{"compound": "rubidium lithium indium hydride (Rb2LiInH6)", "space_group": "Fm-3m", "method": "MACE-MPA-0 (machine-learned potential)", "K_0 [GPa]": 25}
{"compound": "TiCu3 intermetallic", "space_group": "Pm-3m", "method": "DFT-PBEsol", "DOS near E_F (about ±0.2 eV) [states/eV per atom]": 1.445, "average Fermi velocity [10⁵ m/s]": 2.258, "degree of spin polarisation around E_F [%]": 27.24, "Voigt–Reuss–Hill shear modulus [GPa]": 34.48, "Young's modulus (Voigt–Reuss–Hill average) [GPa]": 95.79, "single-crystal elastic constant C12 [GPa]": 135.3}
{"compound": "In2Al5P5N2", "space_group": "R3m", "method": "MACE-MPA-0 (machine-learned potential)", "Voigt–Reuss–Hill shear modulus [GPa]": 17.71, "Young's modulus (Voigt–Reuss–Hill average) [GPa]": 49.73, "single-crystal elastic constant C11 [GPa]": 96.52, "single-crystal elastic constant C12 [GPa]": 84.92, "single-crystal elastic constant C13 [GPa]": 59.56, "single-crystal elastic constant C33 [GPa]": 188.4}
{"compound": "LaAu2", "space_group": "Cmmm", "method": "DFT-r2SCAN", "DOS near E_F (about ±0.4 eV) [states/eV per atom]": 0.693}
{"compound": "IrTeBr", "space_group": "P3m1", "method": "rev-vdW-DF2", "E_form [eV per atom]": -0.31}
{"compound": "MnAu8Cu2", "space_group": "C2/m", "system": "+0.75% biaxial strain in the (100) plane", "method": "DFT-PBEsol", "V/N [Å³/atom]": 15.8}
{"compound": "niobium hafnium carbide (Nb2Hf2C3)", "space_group": "R3m", "method": "MACE-MPA-0 (machine-learned potential)", "V/N [Å³/atom]": 13.3}
{"compound": "cesium potassium hafnium selenide (Cs2K2HfSe4)", "space_group": "C222", "method": "PET-OMat-S (machine-learned potential)", "remark": "without LO-TO splitting", "highest-frequency Γ mode without LO–TO splitting [cm-1]": 232}
{"compound": "chromium bismuth telluride (CrBiTe2)", "space_group": "R-3m", "method": "PBEsol+DMFT", "maximum long-time d-shell magnetic moment in the paramagnetic phase [μB]": 3.140, "largest instantaneous d-shell magnetic moment [μB]": 3.387}
{"compound": "Ga2Al6N6AsP", "space_group": "Cm", "system": "+2% [100] uniaxial strain", "method": "MACE-MPA-0 (machine-learned potential)", "V/N [Å³/atom]": 13.3}
{"compound": "Ni2SSe", "space_group": "P42/mcm", "method": "DFT-r2SCAN", "DOS near E_F (about ±0.4 eV) [states/eV per atom]": 0.649, "ΔE relative to the P-4m2 configuration [meV atom⁻¹]": -4.860}
{"compound": "cobalt platinum silicide (Co3Pt2Si5)", "space_group": "C2/m", "method": "DFT-r2SCAN", "V/N [Å³/atom]": 12.4}
{"compound": "WInOBr4", "space_group": "C2/m", "system": "-3% biaxial strain in the (100) plane", "method": "rev-vdW-DF2", "V/N [Å³/atom]": 24.8}
{"compound": "tungsten molybdenum selenide (W2MoSe6)", "space_group": "P-6m2", "system": "ε_biax = -0.75% in the (0001) plane", "method": "DFT (LDA)", "calculated energy band gap [eV]": 1.08}
{"compound": "VPt3", "space_group": "Pm-3m", "system": "+1% biaxial strain in the (001) plane", "method": "DFT-PBEsol", "mass density [g cm⁻³]": 18.08, "avg. NN distance r_NN [angstrom]": 2.735, "shortest V nearest-neighbour distance [angstrom]": 2.735, "largest V–ligand distance in the first coordination shell [angstrom]": 2.763, "relative change in the (001) interplanar spacing [%]": -1.053}
{"compound": "PtPdZnGa intermetallic", "space_group": "P4mm", "method": "PET-OMAD-S (machine-learned potential)", "remark": "without LO-TO splitting", "highest-frequency Γ mode without LO–TO splitting [cm-1]": 205}